When HfAu2Zn (P4/mmm) is calculated with r2SCAN, the n(Hf 5d) per atom summed over filled states is 3.2, the band center ε_5d − E$_F$ of occupied Hf states is -2.79 eV, the n(Au 5d) per atom summed over filled states is 9.6, the band center ε_5d − E$_F$ of occupied Au states is -5.31 eV, the n(Zn 3d) per atom summed over filled states is 10 and the band center ε_3d − E$_F$ of occupied Zn states is -7.84 eV.
When triple perovskite NaBa$_3$Os$_2$O$_9$ is calculated with r2SCAN, the calculated band gap E$_g$ is 0.00 eV.